{"formula": "a regular Si-Si bond with added S near the interface of SiO2 on Si0.5Ge0.5(001) strained to Si", "case": "1.6 Å into the Si0.5Ge0.5 from interface 1", "xc": "DFT-r2SCAN", "remark": "one site in one model; shallow levels aren't counted", "sole stable charge state within the Si0.5Ge0.5 band gap [e]": 0.00}